Simulation summary

two-atom system of uncharged Be and As in free space, head-on impact, CM-frame energies, lowest electronic state obtained by scalar-relativistic r2SCAN (remark: not checked against measurements) -> minimum approach distance at an energy of 1000 eV 0.3123 Å, minimum approach distance at an energy of 3000 eV 0.1879 Å
t-phase Hf0.5Zr0.5O2 (P42/nmc) with 6.25% Ba (cation-site basis) and 3.12% compensating O vacancies (O-site basis), on a (001) polar-phase template at +2% epitaxial strain, in its own energetically favored orientation, one Hf15Zr15Ba2O62 quasirandom configuration by r2SCAN+rVV10 (remark: the tetragonal cell is distorted, and is tetragonal only on average) -> ECN(Ba) 7.3, mean interatomic distance from Ba to its bonded neighbors 2.633 Å, ECN(Hf) 6.2, mean interatomic distance from Hf to its bonded neighbors 2.125 Å, ECN(Zr) 6.3, mean interatomic distance from Zr to its bonded neighbors 2.148 Å
zinc-blende indium phosphide, In_{i}, charge +3, atom: P with 5 In at 2.58 to 2.71 Å, 2.6 Å from the defect by PBEsol ΔSCF on r2SCAN geometries (remark: such values missed their lab check, which had only other elements; one k-point can split like atoms by about 0.3 eV) -> ΔEB(P 2p) relative to the perfect crystal 0.94 eV
amorphous HfO2 with 6.7 OH per 100 Å² of surface, reaction C4H10N* + H2O → BuNH2 + OH* at a full inhibitor layer of butylamine (bound by BuNH2 + OH* → C4H10N* + H2O; 4.2 per nm²), 1.19 nm² periodic slab, gas held at 10 Pa by transition-state theory on ωB97M-V//r2SCAN+rVV10 (remark: r2SCAN+rVV10 missed its lab check on layers' densities and losses; a higher saddle may lie on the way; a lower path may exist; an unconfirmed saddle; one patch of a glass that a learned potential made; with estimated vibrations) -> kB T² d ln k/dT for the reaction from the adsorbed state at 250 °C 1.10 eV, log10[k(250 °C)/s⁻¹] for the adsorbed precursor state reacting 5.1, log10 of the backward rate constant (s⁻¹) at 250 °C 6.2, log10 of the reactive uptake coefficient at 250 °C -5.3